When the adsorbed product of the step TiCl4 → TiCl3* + Cl* on adsorbate-free Au (111) facet (coverage 0.86 per nm²) is calculated with r2SCAN on r2SCAN+rVV10 geometries (remark: the real surface's full reconstruction is left out; the product may have lower forms), the work function Φ of the adsorbate/substrate system is 5.56 eV.

We ran r2SCAN on r2SCAN+rVV10 geometries on reacted Sn(NMe2)4 (split into C6H18N3Sn (on Ta) and C2H6N (on Ta)) on clean c-TaN(100) with a distorted structure (coverage 0.65 per nm²) (remark: the thin slab distorts; the surface is metastable, as it has a lower form; other products may be lower) and found that its work function Φ of the adsorbate/substrate system is 2.83 eV.

When reacted SiHCl3 (split into Cl3Si (on Pd) and H (on Pd)) on adsorbate-free Pd (111) facet (coverage 0.95 per nm²) is calculated with r2SCAN on r2SCAN+rVV10 geometries (remark: other products may be lower), the work function Φ of the adsorbate/substrate system is 5.64 eV.